DFT results

orthorhombic Cu2 O5 Sr3 (space group Immm, #71)
functional: r²SCAN+U
bulk modulus B0: 113 GPa

orthorhombic Li2 S3 Si1 (space group Cmc21, #36)
functional: r²SCAN+rVV10
bulk modulus B0: 41 GPa

cubic Ag1 Li1 Mg2 (space group Fm-3m, #225)
functional: DFT (r2SCAN)
bulk modulus B0: 49 GPa

LaB3O6 (space group P63)
functional: DFT (r2SCAN)
bulk modulus B0: 144 GPa

tetragonal Ag1 Cs1 F2 (space group P4/mmm, #123)
functional: DFT (r2SCAN)
bulk modulus B0: 37 GPa

orthorhombic C3 Mo4 N3 Ta2 (space group Amm2, #38)
functional: DFT (r2SCAN)
bulk modulus B0: 364 GPa

orthorhombic Ag1 In1 Mg2 S4 (space group Cmmm, #65)
functional: DFT (r2SCAN)
bulk modulus B0: 80 GPa

monoclinic chromium difluoride (space group P21/c, #14)
functional: r²SCAN+U
bulk modulus B0: 66 GPa

trigonal Al3 Co1 Cu1 (space group P-3m1, #164)
functional: DFT (r2SCAN)
bulk modulus B0: 136 GPa

orthorhombic Bi4 Ni4 O11 (space group Pnma, #62)
functional: r²SCAN+U
bulk modulus B0: 102 GPa

triclinic Mo2 O7 Tm2 (space group P1, #1)
functional: r²SCAN+U
bulk modulus B0: 160 GPa

hexagonal Al2 As3 Ga1 Si2 (space group P63mc, #186)
functional: r²SCAN+rVV10
bulk modulus B0: 81 GPa

rhombohedral Cu3 S1 Ta1 Te3 (space group R3m, #160)
functional: r²SCAN+rVV10
bulk modulus B0: 41 GPa

Li15Mg9Pd11AgSn12 (space group P3m1)
functional: DFT (PBEsol)
bulk modulus B0: 78 GPa

monoclinic Fe1 Ga2 In1 (space group P21/c, #14)
functional: r²SCAN+rVV10
bulk modulus B0: 109 GPa

NH4Na2Tl3Be2InAlF14 (space group P1)
functional: r²SCAN+rVV10
bulk modulus B0: 33 GPa

orthorhombic Mg2 O3 V1 (space group Fddd, #70)
functional: r²SCAN+U
bulk modulus B0: 173 GPa

cubic O7 Sc8 (space group Fm-3m, #225)
functional: DFT (r2SCAN)
bulk modulus B0: 173 GPa

Cu9Be4AuSi4B2S20 (space group I-4)
functional: DFT (r2SCAN)
bulk modulus B0: 97 GPa

cubic As1 Sc3 Se3 (space group I4132, #214)
functional: r²SCAN+rVV10
bulk modulus B0: 64 GPa

orthorhombic rubidium peroxide (space group Immm, #71)
functional: DFT (r2SCAN)
bulk modulus B0: 30 GPa

trigonal Al2 Fe2 Ga1 Te2 (space group P-3m1, #164)
functional: DFT (r2SCAN)
bulk modulus B0: 35 GPa

cubic Ni3 O4 Zn1 (space group Pm-3m, #221)
functional: r²SCAN+U
bulk modulus B0: 208 GPa

cubic Ba2 Cd1 Nb1 O6 (space group Fm-3m, #225)
functional: DFT (r2SCAN)
bulk modulus B0: 113 GPa

tetragonal ordered Cd0.75Zn0.25S (space group I-42m, #121)
functional: r²SCAN+rVV10
bulk modulus B0: 67 GPa

orthorhombic Ge2 Si2 Ti1 W1 (space group F222, #22)
functional: DFT (r2SCAN)
bulk modulus B0: 161 GPa

tetragonal Sc1 Tc2 (space group I4/mmm, #139)
functional: DFT (r2SCAN)
bulk modulus B0: 185 GPa

monoclinic Al4 Be1 S7 (space group C2/m, #12)
functional: DFT (r2SCAN)
bulk modulus B0: 83 GPa

monoclinic N5 O2 Sc7 (space group C2/m, #12)
functional: DFT (r2SCAN)
bulk modulus B0: 207 GPa

tetragonal Ag1 Be3 Co1 Cu5 (space group P4mm, #99)
functional: DFT (r2SCAN)
bulk modulus B0: 157 GPa

rhombohedral tin sesquiselenide (space group R-3, #148)
functional: DFT (r2SCAN)
bulk modulus B0: 31 GPa

CaIn2O4 (space group Fd-3m)
functional: DFT (r2SCAN)
bulk modulus B0: 137 GPa